{"compound": "Cs2PoCl2Br4", "space_group": "I4/mmm", "system": "Te substituting for Po, 1 in 4", "method": "DFT-HSE06", "a [angstrom]": 7.889, "c-axis lattice parameter [angstrom]": 11.15, "average nearest-neighbor distance at the 6-coordinate dopant site [angstrom]": 2.653, "lattice volume change on a per-atom basis [%]": -0.610}
{"compound": "Fe2Co3Pt4", "space_group": "C2/m, #12", "system": "Mn dopant on a Fe site, 25% Mn substitution", "method": "DFT-PBEsol", "a [angstrom]": 8.278, "b [angstrom]": 3.751, "c-axis lattice parameter [angstrom]": 7.877, "average nearest-neighbor distance at the 12-coordinate dopant site [angstrom]": 2.648, "lattice volume change on a per-atom basis [%]": 0.402}